Calculated properties

r2SCAN predicts that migration of the Li interstitial in CoSi₂ (cobalt disilicide) [Fm-3m] (remark: not checked against measurements) has an activation energy for migration in three dimensions of 2.59 eV and a dissolution energy of Li at the rate-limiting saddle point (reference: bulk lithium) of 2.42 eV.

r2SCAN gives Hf diffusion by exchange with a vacancy in NiAl (nickel monoaluminide) [Pm-3m] (on Al's site, paired with a vacancy of Al) (remark: not checked against measurements; an upper bound; activation energies built on it missed their lab check) an activation energy for migration in three dimensions of 2.25 eV and a peak energy of the highest impurity–vacancy exchange step, measured from the most strongly bound impurity–vacancy pair of 1.42 eV.

RPBE gives interstitial Nb in NbSi₂ (niobium disilicide) [P6₂22] (remark: the same calculation in r2SCAN missed its lab check on diffusion in compounds; a lower path may exist) an Em in the basal plane of 1.02 eV and an activation energy for diffusion in the basal plane (formation + migration), stoichiometric crystal at 300 °C of 6.68 eV.

PBEsol on r2SCAN geometries gives migration of the W interstitial in Ta₂C (tantalum hemicarbide) [P-3m1] (remark: not checked against measurements) a migration energy in the (001) plane of 2.80 eV, an upper limit on the migration energy for diffusion in all three dimensions of 3.39 eV and a dissolution energy of W at the rate-limiting saddle point (reference: bulk tungsten) of 10.72 eV.

r2SCAN gives migration of the Ge interstitial in TiSi₂ (titanium disilicide) [Fddd] (axes a < b < c) (remark: not checked against measurements) an Em along [100] of 0.65 eV, an activation energy for migration in three dimensions of 0.94 eV and a dissolution energy of Ge at the rate-limiting saddle point (reference: bulk germanium) of 3.30 eV.

RPBE on r2SCAN geometries gives Al migration by the vacancy mechanism in Ir [Fm-3m] (on Ir's site, paired with a vacancy of Ir) (remark: not checked against measurements) an activation energy for migration in three dimensions of 2.22 eV, a peak energy of the highest impurity–vacancy exchange step, measured from the most strongly bound impurity–vacancy pair of 0.66 eV and a binding energy of the solute–vacancy pair (positive values mean binding) of -0.06 eV.

RPBE gives interstitial Al in Os₂Al₃ [I4/mmm] (remark: the same calculation in r2SCAN missed its lab check on diffusion in compounds; uses lower magnetic states in which it wasn't relaxed) an Em in the basal plane of 0.01 eV and an activation energy for diffusion in the basal plane (formation + migration), stoichiometric crystal at 300 °C of 4.81 eV.

RPBE on r2SCAN geometries predicts that migration of the Cu interstitial in Ta₅N₆ [P6₃/mcm] (remark: not checked against measurements) has a migration energy in the (001) plane of 3.08 eV, an upper limit on the migration energy for diffusion in all three dimensions of 8.26 eV and a dissolution energy of Cu at the rate-limiting saddle point (reference: bulk copper) of 6.04 eV.

RPBE gives Ti_ad on Si/Ti-terminated TiSi(001) (FeB prototype) (ideal cut, lowest-energy termination) (remark: the same calculation in r2SCAN missed its lab check on pure metals' adatoms; its lowest form is Ti on Si's site plus Si adatom; uses lower magnetic states in which it wasn't relaxed; this ideal face wouldn't be stable in equilibrium) a migration barrier parallel to [010] of 0.50 eV, a total activation energy of diffusion (E_form + E_mig) in the [010] direction, stoichiometric crystal at 300 °C of 1.94 eV and a saddle-point energy for migration along [010] relative to the path's lowest metastable state of 0.24 eV.

RPBE on r2SCAN geometries predicts that W migration by the vacancy mechanism in Zr [P63/mmc] (on Zr's site, paired with a vacancy of Zr) (remark: not checked against measurements) has a migration energy in the (001) plane of 0.81 eV, an upper limit on the migration energy for diffusion in all three dimensions of 0.97 eV, a peak energy of the highest impurity–vacancy exchange step, measured from the most strongly bound impurity–vacancy pair of 0.81 eV and a binding energy of the solute–vacancy pair (positive values mean binding) of 0.17 eV.

optB86b-vdW on r2SCAN geometries gives Ta vacancy (V(Ta)) diffusion in TaC (tantalum carbide) [Fm-3m] (self-diffusion) (remark: not checked against measurements; activation energies built on it missed their lab check) an activation energy for migration in three dimensions of 5.51 eV.

optB86b-vdW on r2SCAN geometries gives Co migration by the interstitial mechanism in TiAlN2 [I41/amd] (an ordered alloy) (remark: not checked against measurements) an Em along [100] of 1.14 eV, an activation energy for migration in three dimensions of 1.33 eV and a dissolution energy of Co at the rate-limiting saddle point (reference: bulk cobalt) of 7.06 eV.